Simulation summary

crystal & space group & case & functional & remark & result \\
\hline
tetragonal Pt$_{2}$CuIn intermetallic & I4/mmm, no. 139 & neutral antisite copper on the platinum sublattice (Cu$_{Pt}$), relative to the pure elements, supercell of 32 atoms & OFR2 & doubtful: it includes the strain energy of another functional's geometry & defect formation energy 0.74 eV \\
YPdZn & P-62m & - & PBEsol & - & mean density of states in a window of roughly ±0.4 eV centred on E$_{F}$ 0.649 states/eV per atom \\